DFT results

B3LYP-D4/C-PCM with no outer waters run on [Zr(OH)₂(H₂O)₆]²⁺ dissolved in water, dodecahedral, singlet finished: shortest bond distance r(Zr–OH) = 1.996 angstrom, longest Zr–OH bond = 2.001 angstrom, shortest Zr–Ow bond distance = 2.300 angstrom, length of the longest zirconium–water bond = 2.392 angstrom